PBEsol run on S impurity at the Sigma 11 (113) symmetric tilt boundary about [1-10] in fcc Ag, one solute atom per 0.70 nm² (remark: only its sign in r2SCAN was checked against measurements) finished: ΔW_sep per solute atom (Rice-Wang), solute at the most stable site of either fracture surface, negative for embrittlement = -1.28 eV
r²SCAN run on interstitial N at the coincidence interface of C54 TiSi2(001) with N-terminated TiN(111), one solute atom per 1.38 nm², matched at 7:19 surface cells, rotated by 4.2°, TiN strained by -3.1% and -3.6%, with a the shortest axis and c the longest (remark: this method missed its lab check; an idealized interface, with no sites tried inside the TiN; may depend strongly on the coverage; the host has moments that may be an artifact; the conductor would break within itself first; the fracture surfaces are metastable) finished: solute-induced change in the work of separation per solute atom in the Rice-Wang model, solute on the TiSi2 side after fracture (negative = embrittling) = -0.96 eV, segregation-induced change in W_sep per unit area (solute staying on the TiSi2 fracture surface) = -0.11 J/m2